{"compound": "MgAl₂O₄", "space_group": "No. 227", "system": "spinel structure, in shear on (111) along [-1-12], other stresses relaxed", "method": "r2SCAN", "remark": "past the first instability in r2SCAN", "separation of the aluminum–oxygen neighbours most extended by the load when sheared to 24.5% strain [Å]": 2.204, "separation of the aluminum–oxygen neighbours most extended by the load when sheared to 28% strain [Å]": 2.288, "separation of the aluminum–oxygen neighbours most extended by the load when sheared to 31.5% strain [Å]": 2.388, "separation of the aluminum–oxygen neighbours most extended by the load when sheared to 35% strain [Å]": 2.513}